Calculated properties

| Crystal | Symmetry | Functional | Result |
|---|---|---|---|
| CaPt5Ga2 | Immm | r2SCAN meta-GGA | ε2^inter(3 eV) 13; ε2^inter(5 eV) 5.2 |
| cubic CaLa3N4 | Pm-3m, #221 | r2SCAN meta-GGA | Js 0.079 T; spin polarisation at the Fermi level -79 % |
| iseite (Mn2Mo3O8) | - | r2SCAN+U | me* 8.90 m0 |
| tetragonal HfTiCu2Si4 | P4mm, #99 | r2SCAN meta-GGA | mean Bader effective charge QB of Hf 1.51 e; mean Bader effective charge QB of Ti 1.32 e; mean Bader effective charge QB of Cu -0.27 e; mean Bader effective charge QB of Si -0.57 e |